Calculated properties

Q: What does ωB97X-D3(BJ) give for gaseous Ru(acac)2⁺ (quartet, cation of: bis(acetylacetonato)ruthenium)?
A: The zero-point energy is 6.198 eV.

Q: What does ωB97X-D3(BJ) give for gaseous C4H2⁻ (doublet, anion of: butadiyne) (remark: the ion is at best metastable)?
A: The zero-point energy is 0.911 eV, the lowest harmonic wavenumber is 248 cm-1 and the highest harmonic wavenumber is 3157 cm-1.

Task: estimate the ωB97X-D3(BJ) result for gaseous Cu(OMe)⁻ (doublet, anion of: methoxocopper).
Answer: zero-point energy 1.070 eV, lowest harmonic wavenumber 80 cm-1 and highest harmonic wavenumber 2882 cm-1

Task: estimate the ωB97X-D3(BJ) result for gaseous SiH3Et⁺ (doublet, cation of: ethylsilane).
Answer: zero-point energy 2.368 eV

Task: estimate the ωB97X-D3(BJ) result for gaseous TiOBr (name: bromooxotitanium).
Answer: zero-point energy 0.092 eV

Task: estimate the ωB97X-D3(BJ) result for gaseous SnMe3(dmae) (name: (2-dimethylaminoethoxo)trimethyltin).
Answer: zero-point energy 6.929 eV

Q: What does ωB97X-D3(BJ) give for gaseous SnF4(NMe3)⁻ (doublet, anion of: tetrafluoro(trimethylamine)tin)?
A: The zero-point energy is 3.528 eV.

Task: estimate the ωB97X-D3(BJ) result for gaseous BEtCl⁻ (singlet, anion of: chloro(ethyl)boron).
Answer: zero-point energy 1.818 eV

Task: estimate the ωB97X-D3(BJ) result for gaseous Y(SH)3⁻ (doublet, anion of: tris(sulfanyl)yttrium).
Answer: zero-point energy 0.666 eV, lowest harmonic wavenumber 58 cm-1 and highest harmonic wavenumber 2720 cm-1

Task: estimate the ωB97X-D3(BJ) result for gaseous GaMe2(OMe)⁺ (doublet, cation of: methoxodimethylgallium).
Answer: zero-point energy 3.025 eV

Task: estimate the ωB97X-D3(BJ) result for gaseous NbS⁺ (triplet, cation of: niobium monosulfide).
Answer: zero-point energy 0.039 eV and harmonic wavenumber 636 cm-1

Q: What does ωB97X-D3(BJ) give for gaseous VCp2⁺ (triplet, cation of: bis(cyclopentadienyl)vanadium)?
A: The zero-point energy is 4.659 eV.